First-principles data

rock-salt TiN (space group Fm-3m), Sc substituting for Ti, 12.5% Sc | LDA (VWN) | density of states within about 0.4 eV of the Fermi energy 0.412 states/eV per atom
Ge2SiC (space group R3m) | LDA | density of states within about 0.4 eV of the Fermi energy 0.138 states/eV per atom
La3Pd4 (space group P2_1/m) | N12 | density of states within about 0.4 eV of the Fermi energy 0.690 states/eV per atom
ω-titanium | HISS | density of states within about 0.4 eV of the Fermi energy 0.544 states/eV per atom
antiperovskite Cr3GaN, O_N, substituted fraction x = 1/8 | r²SCAN | density of states within about 0.4 eV of the Fermi energy 0.907 states/eV per atom
FeAuZn (space group P4/nmm) | vdW-DF-cx | density of states within about 0.4 eV of the Fermi energy 0.573 states/eV per atom | DOS spin polarization near EF -35.36 % | largest atomic spin magnetic moment 2.421 μ_B
Mo3SnS6Se2 (space group P3m1), neutral Se_Mo (site 1 of 3), simulation box of 36 atoms | rVV10 | density of states within about 0.4 eV of the Fermi energy 0.160 states/eV per atom
TaNb4Cu4Si4 (space group I4/m), neutral Va_Nb, simulation box of 26 atoms | LDA | density of states within about 0.4 eV of the Fermi energy 0.426 states/eV per atom
Ca2Ir4ZnP3 (space group P-4m2), neutral P vacancy (5-fold site), 30-atom cell | HISS | density of states within about 0.4 eV of the Fermi energy 0.238 states/eV per atom
Hf3ZrCo2 (space group Pmc2_1), Ni_Co (next to 5 Hf and 2 Zr), substituted fraction x = 1/8 | r²SCAN | density of states within about 0.4 eV of the Fermi energy 0.668 states/eV per atom
Co2Al5 (space group P6_3/mmc) | HSE06 | density of states within about 0.4 eV of the Fermi energy 0.144 states/eV per atom
Hf4Zr3C7 (space group R-3m), neutral C vacancy (site 4 of 4), 42-atom cell | HSE06 | density of states within about 0.4 eV of the Fermi energy 0.108 states/eV per atom
La2Ag3InAl4 (space group P-4m2), Cd_Ag (5-fold site), substituted fraction x = 1/12 | HSE06 | density of states within about 0.4 eV of the Fermi energy 0.364 states/eV per atom
Zr8NO3 (space group C2/m), neutral O_i, simulation box of 36 atoms | r²SCAN | density of states within about 0.4 eV of the Fermi energy 0.388 states/eV per atom
Au5Sb3 (space group Pmm2), P_Sb (site 1 of 3), substituted fraction x = 1/12 | r²SCAN (remark: doubtful) | density of states within about 0.4 eV of the Fermi energy 0.318 states/eV per atom
Sr8Cu7Pd (space group Pmm2), mid pair | PBEsol | density of states within about 0.4 eV of the Fermi energy 0.597 states/eV per atom
Ag3In (space group Pmmn) | PBEsol | density of states within about 0.4 eV of the Fermi energy 0.289 states/eV per atom
Ta3B4 (space group Immm), Br_B (3-fold site), substituted fraction x = 1/20 | PBEsol | density of states within about 0.4 eV of the Fermi energy 0.349 states/eV per atom
NbPt9Ga2 (space group P4/mmm), Ge_Ga, substituted fraction x = 1/4 | HSE06 | density of states within about 0.4 eV of the Fermi energy 0.275 states/eV per atom
BaYAgIn (space group Imm2) | PBEsol | density of states within about 0.4 eV of the Fermi energy 0.745 states/eV per atom
CuMn2Ge2 (space group Pmma), neutral C interstitial, 30-atom cell | HISS | density of states within about 0.4 eV of the Fermi energy 0.260 states/eV per atom | DOS spin polarization near EF -2.68 % | total spin magnetic moment of the cell 42.39 μ_B | largest atomic spin magnetic moment 3.912 μ_B
Ag15In4Sb (space group P4/mmm), neutral Va_In (site 2 of 2), simulation box of 40 atoms | MS-B86bl | density of states within about 0.4 eV of the Fermi energy 0.294 states/eV per atom
Ta4WC2N3 (space group P3m1) | r2SCAN+SOC | density of states within about 0.4 eV of the Fermi energy 0.273 states/eV per atom
Sr2Zn3InAl4 (space group C222), Ga_Zn (4-fold site), substituted fraction x = 1/9 | HSE06 | density of states within about 0.4 eV of the Fermi energy 0.265 states/eV per atom